rev-vdW-DF2 predicts that the band of the O-H stretch of weakly hydrogen-bonded OH bonded to Si and Sn (one mode per cell) at the reacting site after the step Sn-O-H* + HfCl4 → Sn-O-HfCl3* + HCl (earlier: SnCl4 binds at O-H and loses Cl as HCl, then H2O replaces the grafted group's Cl with OH, releasing HCl (three times)) on α-cristobalite SiO2(101) with 4.9 single silanols per nm² (1.6 nm² cell) (remark: not checked against measurements; the product may have lower forms) has an infrared intensity I_⊥ (per cell, field perpendicular to the surface plane) of 1.5 km/mol.